First-principles data

compound  case  functional  remark  result
titanium diffusion along the Σ5 (210)[001] symmetric tilt grain boundary in fcc copper  -  DFT (PBEsol)  the same calculation in r2SCAN missed its lab check  diffusion activation energy along [001], including any defect formation 1.02 eV; diffusion activation energy along [1$\bar{2}$0], including any defect formation 1.57 eV
Cl diffusion along the symmetric tilt grain boundary of hcp Ru with boundary plane (11$\bar{2}$1) and tilt axis [1$\bar{1}$00]  -  r2SCAN meta-GGA  this method missed its lab check  diffusion activation energy along [1$\bar{1}$00], including any defect formation 2.91 eV; diffusion activation energy along [11$\bar{2}$$\bar{6}$], including any defect formation 3.06 eV; change in diffusion activation energy from bulk to boundary (direction of lowest activation energy) -1.09 eV; lowest grain-boundary diffusion activation energy relative to bulk, including the segregation energy -2.22 eV
Mg diffusion along the coincidence interface of Cu(111) with Ti(0001)  matched at 4:3 surface cells, rotated by 30°, Ti strained by -0.6% and -0.6%  RPBE  the same calculation in r2SCAN missed its lab check; an idealized interface  diffusion activation energy along [$\bar{1}$01], including any defect formation 1.39 eV; diffusion activation energy along [1$\bar{2}$1], including any defect formation 1.39 eV
F diffusion along the Σ5 (001) twist grain boundary in fcc Rh  -  RPBE  the same calculation in r2SCAN missed its lab check  diffusion activation energy along [310], including any defect formation 1.43 eV; diffusion activation energy along [$\bar{1}$30], including any defect formation 1.43 eV; change in diffusion activation energy from bulk to boundary (direction of lowest activation energy) -0.89 eV; lowest grain-boundary diffusion activation energy relative to bulk, including the segregation energy -2.14 eV
H lattice diffusion in face-centred cubic Ir  -  RPBE  the same calculation in r2SCAN missed its lab check  Q = E$_f$ + E$_m$ (E$_f$ = 0 if no defect must form) 0.31 eV
Th diffusion along the coincidence interface of Ir(111) with bcc Ta(110)  surface cell ratio 6:5, misorientation 19.5°, Ta strain ε1 = 0.8%, ε2 = -1.3%  DFT (PBEsol)  the same calculation in r2SCAN missed its lab check; an idealized interface; may depend on the cell's width  diffusion activation energy along [$\bar{1}$01], including any defect formation 2.55 eV; diffusion activation energy along [1$\bar{2}$1], including any defect formation 2.55 eV; change in diffusion activation energy from bulk to boundary (direction of lowest activation energy) -0.83 eV; lowest grain-boundary diffusion activation energy relative to bulk, including the segregation energy -1.57 eV